Computed values

GdC₂ [I4/mmm]
functional: DFT-r2SCAN
theoretical density: 6.93 g/cc
cohesion energy: 6.73 eV per atom
DOS at EF: 0.26 per eV per atom
experiment: density 6.939 g/cm³ (X-ray)

MgFeGe₂ [Cmcm]
functional: DFT-r2SCAN
maximum local magnetic moment: 1.61 Bohr magnetons
μ_0M_s: 0.00 T
modulus of the electron spin polarization P(EF): 0.0 %
energy advantage of parallel spin alignment over the best alternative arrangement: -31 meV per magnetic atom